Crystal  Space group  Method  ΔH_f [eV atom⁻¹]
ScHf5N3  C2/m  DFT-r2SCAN  -1.35
NaTl₂₃Cu₇MoBr₄₈  #2  r²SCAN+U+rVV10  -0.76